DFT results

Crystal  Symmetry  System  Method  Remark  Result
Al4 Co2 Rh3  Pmmm  -  GGA-PBEsol  -  net magnetization 0.41 μB/atom
Mn16SnGe  C2/m  -  HSE  -  V/N 11.0 Å³/atom
Cd1 Hg2 Mg1 Te4  I-42m  -  HSE  -  computed bandgap 1.05 eV
P1 Zn1 Zr3  Cmcm  -  GGA-PBEsol  -  formation energy per atom -0.71 eV/atom
ordered In0.75Ga0.25As  I4/mmm  under biaxial strain of -1.6% in the (001) plane  GGA-PBEsol  -  N(E) within ~0.2 eV of E_F 0.540 states/eV per atom; energy difference ΔE with respect to the unstrained lattice 6.484 meV atom⁻¹; average in-plane normal stress (+ tensile, − compressive) -3.054 GPa
In5 Pd1 Y3  P-62m  -  r²SCAN  -  N(E) within ~0.2 eV of E_F 0.289 states/eV per atom
O4 Si1 W1  I41md  I41md-ordered  GGA-PBEsol  -  V/N 9.4 Å³/atom
K2UO4 (potassium monouranate)  I4/mmm  under biaxial strain of +3% in the (100) plane  AK13  -  mean clamped-ion dielectric constant 3.436; direction-averaged n(0) 1.854
Cd3 Cu2 O5  Immm  -  GGA-PBEsol  -  V/N 11.8 Å³/atom
Mg1 Ni7  Fm-3m  +1% (001) biaxial strain, out-of-plane dimension fixed  r²SCAN  -  computed bandgap 0.00 eV
Sr2LiPd4Sb3  P-4m2  -  GGA-PBEsol  -  V/N 21.8 Å³/atom
Hf2 Mn1 Pt9  P4/mmm  FM  AM05  doubtful: it includes the strain energy of another functional's geometry  formation energy per atom -0.85 eV/atom